1. IrAsTe, (010) film, about 12 Å thick, with S for the outermost Te: GW (G₀W₀@PBE) computed E_gap 1.22 eV
2. TmSeO3Cl (Pnma): HISS computed E_gap 5.73 eV
3. Fe5Pd (P2/m): LDA computed E_gap 0.00 eV
4. (1 1 0)-oriented pyrite-type GeN2 surface (Pa-3), d_slab = 8.3 Å: WC computed E_gap 0.00 eV